Computed values

Sn2AsTe (space group R3m) / RPBE (remark: on (0001)) / potential of zero charge in RPBE 0.05 V / double layer's capacitance in RPBE 14.4 μF/cm²
delafossite CuScO2 (space group R-3m) / DFT-r2SCAN / density 4.59 g/cm³ / cohesive energy 5.99 eV/atom
orthorhombic Ru3Pt (space group Pmma) / DFT-r2SCAN / volume 13.9 Å³ per atom
LuGa3 (space group P63/mmc), (10-11) surface / DFT-r2SCAN / surface energy 1.06 J/m²
tetragonal indium(I) chloride (InCl) (space group I-42m), (112) facet / r2SCAN+rVV10 / surface energy 0.24 J/m²
baddeleyite (zirconia), V(Zr)^{×}, in the zirconium-rich limit / DFT-r2SCAN / defect formation energy 15.08 eV
orthorhombic Sr3SnTe4 (space group Cmmm) / DFT-HSE06 / theoretical least direct gap 2.36 eV / density 5.07 g/cm³ / energy above competing phases 32 meV/atom
wurtzite boron phosphide / r2SCAN+rVV10 / shear modulus 175 GPa / Young's modulus 391 GPa [measured: BP (F-43m): shear modulus = 136 GPa, Young's modulus = 324 GPa]
Zn13Ga2O16 (space group I4/mmm) / DFT-r2SCAN / density 6.69 g/cm³ / energy above competing phases 111 meV/atom / cohesive energy 3.85 eV/atom
Ti16Ge8O47Te (space group P1), gap: HSE06, wavelength: 589, thickness: 500 / r2SCAN with independent particles and HSE06's gap, where absorption reaches 1 per μm / photon energy at which absorption reaches 1 per μm 3.38 eV
Ba2LuGaSnO3 (space group P4/nmm) / DFT-r2SCAN / density 6.85 g/cm³ / energy above competing phases 9 meV/atom / cohesive energy 5.29 eV/atom / states at Fermi level 0.07 per eV per atom
CuAlGe2N4 (space group Pc), (230) surface / DFT-r2SCAN (remark: may be polar) / surface energy 1.86 J/m²